the reaction SiCH3* + H* → CH4* + Si* on Mo/Si-terminated tetragonal MoSi2(110) by rev-vdW-DF2 => breaking C-Si bond distance at the TS 2.27 Å, C-H bond length in the transition state (forming bond) 1.51 Å, imaginary frequency of the transition state (magnitude, rigid slab) 1385 cm^-1, q_Bader(ads) at the TS -0.04 e, ZPE correction to E_a,fwd -0.05 eV
reaction SiCH3* → CH3* + Si* on Si-terminated NbSi2(10-12) precovered with 9.8 C per nm², cell cross-section 1.53 nm^2 by rev-vdW-DF2 (remark: the layer has a lower arrangement that the search missed; the surface itself rearranges; counts from the reactant's rearranged layer; the top may be too high, as its layer is in a higher form than the reactant's; the search may have missed a lower arrangement of the layer; may include a further rebuilding of the surface; the layer is metastable) => breaking C-Si bond distance at the TS 2.25 Å, imaginary frequency of the transition state (magnitude, rigid slab) 279 cm^-1, q_Bader(ads) at the TS 0.10 e, ZPE correction to E_a,fwd -0.06 eV